DFT results

Formula  Symmetry  System  Method  Remark  Result  measured
tetragonal HfCoNiSi₂  I4̄m2  under +1.5% shear between [100] and [001]  DFT-PBEsol  -  mean distance to the nearest neighbour 2.348 Å; shortest distance from Hf to its first shell of neighbours 2.835 Å; longest distance from Hf to its first shell of neighbours 3.059 Å  -
hcp Tb  P63/mmc  -  DFT-PBEsol  -  density of states within about 0.2 eV of the Fermi level 6.474 states/eV per atom; spin polarisation near the Fermi level -74.83 %; largest spin moment on one atom 5.760 μB  ordered moment 9.5 μB (hcp, for Tb, neutron diffraction)
monoclinic Sn₄PbGeSe₆  C2/m  -  DFT (r2SCAN)  -  formation energy -0.40 eV per atom  -
LaYAl2O6  R32  -  DFT-PBE  -  lattice constant a 5.370 Å; lattice constant c 13.02 Å; density 5.788 g/cm³; mean distance to the nearest neighbour 2.005 Å; shortest distance from Al to its first shell of neighbours 1.910 Å; longest distance from Al to its first shell of neighbours 1.935 Å  -
rhombohedral InAlO₃  R3̄c  -  MACE-MPA-0 (machine-learned potential)  -  shear modulus (Hill average) 49.85 GPa; Young's modulus (Hill average) 136.6 GPa; elastic constant C11 288.2 GPa; elastic constant C12 233.2 GPa; elastic constant C13 80.20 GPa; elastic constant C33 262.4 GPa  -
monoclinic TiW₂Ta₂  Cm  -2.4% uniaxial deformation along [001]  DFT-PBE  -  volume 16.9 Å³ per atom  -
1T-MoTe₂  -  -  r2SCAN+rVV10  -  density of states within about 0.2 eV of the Fermi level 0.342 states/eV per atom; mean Fermi velocity 3.425 10⁵ m/s  -
WMoS₃Se  -  2D form, uniaxial strain ε_yy = +1.6%, y in-plane and ⊥ shortest lattice vector  DFT (r2SCAN)  doubtful  electron affinity 4.39 eV  -
monoclinic HfNb₃O₈  C2/m  -  DFT (r2SCAN)  -  density of states within about 0.4 eV of the Fermi level 0.530 states/eV per atom  -
trigonal Rb₂BaMgP₂O₈  P3̄m1  -  DFT-PBEsol  -  volume 13.8 Å³ per atom  -
tetragonal Hg₃Se₂  P4̄2₁m  -  DFT-PBEsol  -  calculated band gap 0.00 eV  -
CdHgZnTe3  Imm2  -  DFT-PBEsol  -  volume 32.1 Å³ per atom  -
orthorhombic HfZrO₄  Cmmm  under biaxial strain of -1.5% in the (001) plane  PBE0@PBE  -  calculated band gap 6.51 eV  -
CdNiFe4O8  R3m  -  PBE+U  -  formation energy -1.58 eV per atom  -
trigonal Co₂OTe  P3m1  +2.4% uniaxial deformation along [112̄0]  DFT-PBEsol  -  mean transverse strain -1.016 %  -
tetragonal IrCoAl₂  P4/mmm  -  DFT-PBEsol  -  magnetic moment 0.05 μB per atom  -
cubic Pb₂TiSnO₆  Fm3̄m  -1% uniaxial deformation along [110]  PET-MAD-S 1.6 (machine-learned potential)  -  energy relative to the unstrained cell 0.571 meV/atom; uniaxial stress, positive in tension -1.719 GPa  -
CdInGaSe4  P222  -  DFT (r2SCAN)  -  lattice constant a 5.509 Å; lattice constant b 5.833 Å; lattice constant c 6.040 Å; density 5.243 g/cm³; mean distance to the nearest neighbour 2.490 Å  -
Sc2Ge2S5  P-3m1  -  rev-vdW-DF2  -  formation energy -1.26 eV per atom  -
PtSe2  -  sheet  HSE06@PBE  -  calculated band gap 1.90 eV  -
C14 TaMn₂  -  under biaxial strain of +1.6% in the (0001) plane  DFT-PBEsol  -  lattice constant a 4.823 Å; lattice constant c 7.682 Å; density 12.48 g/cm³; mean distance to the nearest neighbour 2.484 Å; shortest distance from Mn to its first shell of neighbours 2.335 Å; longest distance from Mn to its first shell of neighbours 2.488 Å  unstrained TaMn2 (MgZn2 type (C14), P63/mmc): a = 4.86, c = 7.94 Å
monoclinic Ga₇N₂P₃As₂  Cm  -  GFN1-xTB (tight binding)  without LO-TO splitting  highest zone-center phonon 402 cm⁻¹  -
MgCdSTe  P3m1  -  DFT (r2SCAN)  -  lowest optical phonon at the zone centre (negative if imaginary) 41.92 cm⁻¹  -
tetragonal MgCd₂Mn₃Te₆  P4/mmm  -  DFT-PBE  -  density of states within about 0.4 eV of the Fermi level 0.349 states/eV per atom; spin polarisation near the Fermi level 3.27 %; largest spin moment on one atom 4.338 μB  -
Li2BaTa2O7  I4/mmm  -1.5% uniaxial strain along [110]  SCAN  -  hole mass (harmonic mean over directions) 1.415 m_e  -
VS2  P-3m1  on the lattice of HfS2  DFT-PBE  -  density of states within about 0.2 eV of the Fermi level 0.935 states/eV per atom; mean Fermi velocity 1.399 10⁵ m/s; spin polarisation near the Fermi level 89.80 %; largest spin moment on one atom 1.188 μB  -
Rb3TiF7  P4/mbm  -  hybrid DFT (HSE06)  -  calculated smallest direct gap 4.971 eV  -
monoclinic InGaBP₃  Cm  -  DFT-PBE  -  density 4.188 g/cm³; mean distance to the nearest neighbour 2.207 Å; lattice constant a 20.22 Å; lattice constant b 3.713 Å; lattice constant c 6.091 Å; β of the conventional cell 90.13 °  -
hexagonal MoReSe₄  P6̄m2  -  vdW-DF-cx  -  volume 20.0 Å³ per atom  -
Au  Fm-3m  -  DFT-PBEsol  -  elastic constant C44 35.65 GPa; Poisson's ratio (Hill average) 0.435; longitudinal speed of sound in a polycrystal 3.293 km/s; transverse speed of sound in a polycrystal 1.117 km/s; elastic Debye temperature 147.2 K  C44 42 GPa (fcc), Poisson's ratio 0.42 (hard drawn), longitudinal speed of sound 3.24 km/s (approximate), transverse speed of sound 1.2 km/s (approximate), Debye temperature 164 K (calorimetric, from T-cubed law below 20 K)
monoclinic SnGeSi₂O₈  Pm  -  rigid-ion Morse (force field)  without LO-TO splitting  highest zone-center phonon 969 cm⁻¹  -
orthorhombic Mn₃Ni₂O₇  Cmcm  -  PBE+U  -  largest spin moment on one atom 4.050 μB  -